DFT results

Compound & Space group & Case & Method & Remark & Result \\
\hline
Cd$_{4}$ZnSTe$_{4}$ & R3m & (11$\bar{2}$0) in-plane biaxial strain of -1% & PET-MAD-S 1.6 (machine-learned potential) & - & lowest ω$_{opt}$(Γ) (< 0 if imaginary) 19.08 cm^-1 \\
Lu$_{2}$BiTe & R$\bar{3}$m & - & SevenNet-l3i5 (machine-learned potential) & - & mean atomic volume 29.4 A^3/atom \\
vacancy-ordered double perovskite Rb$_{2}$SnBr$_{6}$ & - & (001) in-plane biaxial strain of +1.5% & PET-MAD-S 1.6 (machine-learned potential) & - & mean atomic volume 34.6 A^3/atom \\
NbTi$_{2}$C$_{2}$N & P3m1 & - & HSE12+SOC & - & theoretical band-gap energy 0.00 eV \\
BeO & P42/mnm & at 5 GPa & r²SCAN & - & volume change -2.286 % \\
FrCs$_{2}$I$_{2}$Br & Cm & - & r²SCAN & - & m$_{e}$* 0.36 m_e \\
Ca4AsPO & I4mm & - & HLE16 & - & harmonic average of the effective mass of holes over crystal directions 0.505 m_e \\
ordered NiGa$_{0.5}$Al$_{0.5}$ & Fm$\bar{3}$m & - & HSE & - & average DOS within approximately ±0.2 eV of the Fermi level 0.297 states/eV per atom; average electron speed at the Fermi level 10.11 10⁵ m/s \\
LaBiO$_{2}$I$_{2}$ & P4mm & - & PET-OMAD-S (machine-learned potential) & - & bulk modulus K 24 GPa \\
La2Zn2GeSn & P-6m2 & - & MACE-MPA-0 (machine-learned potential) & - & bulk modulus K 59 GPa \\
Ga$_{7}$P$_{5}$Sb$_{2}$ & R3m & - & r²SCAN+SOC & doubtful: it includes the strain energy of another functional's geometry & ΔE$_{f}$ -0.37 eV atom⁻¹ \\
InB3Sb4 & R3m & at 10 GPa & r²SCAN & - & mean atomic volume 19.2 A^3/atom \\
LaAgCdSb$_{2}$ & P3m1 & under an applied pressure of 3 GPa & HSE & - & lattice parameter along the a axis 4.624 Å; c lattice constant 7.383 Å; D$_{calc}$ 7.322 g/cm^3; mean nearest-neighbor separation 2.887 Å; shortest Cd–neighbor distance in the first coordination shell 2.826 Å; largest Cd–ligand distance in the first coordination shell 2.848 Å \\
FrAu3S2 & C2/m & - & r²SCAN & - & maximum phonon frequency at Γ (simulation cell) 332.1 cm^-1 \\
Ir$_{2}$SnGeTe$_{8}$ & P$\bar{1}$ & - & rMS-RPBEl & - & mean atomic volume 26.9 A^3/atom \\
β-HfMo2O8 & C2/c & +2% biaxial strain in the (001) plane, other dimensions held & GGA-PBEsol & - & static ε$_{r}$ 14.5 \\